Calculated properties

| Crystal | System | Theory | Result |
|---|---|---|---|
| gaseous Ga(N(CH3)2)(C2H5)2 | - | ωB97X-D3(BJ) | electric dipole moment 0.09 D |
| gaseous TiC10H24N2O4, the monomer of Ti2(dmae)4(C2H4O2)2 (C2H4O2 has SMILES [O-]CC[O-]) | from the crystal with space group P-1, 1 formula unit per primitive cell | rev-vdW-DF2 | electric dipole moment 2.55 D; lowest ω_harm 40 cm-1 |
| gaseous Y(C17H29)2(BH4) (C17H29 has SMILES CC(C)(C)c1cc(C(C)(C)C)[c-](C(C)(C)C)c1) | from the crystalline phase in C2/c with Z_prim = 2, hypothetical structure borrowing the Tm analogue's packing | rev-vdW-DF2 | electric dipole moment 3.89 D; average Y-C bond distance 2.675 Å; average Y-B bond distance 2.676 Å |
| gaseous SiH(CH3)2(OH) | - | ωB97X-D3(BJ) | electric dipole moment 1.13 D |
| gaseous Fe(C11H16BO2)(C5H5) (C11H16BO2 has SMILES CC1(C)OB([c-]2cccc2)OC1(C)C) | from the crystal with space group P21/c, Z = 4 per primitive cell | rev-vdW-DF2 | electric dipole moment 1.64 D; average Fe-C bond distance 2.035 Å |
| gaseous GaH2(C2H5) | - | ωB97X-D3(BJ) | electric dipole moment 0.78 D |
| gaseous Pt(CH3N(CH3)NH)F5 | - | ωB97X-D3(BJ) | electric dipole moment 16.56 D |
| gaseous PH(NEtMe)2 | name: bis(ethylmethylamino)phosphine | ωB97M-V without VV10//ωB97X-D3(BJ) | electric dipole moment 1.83 D |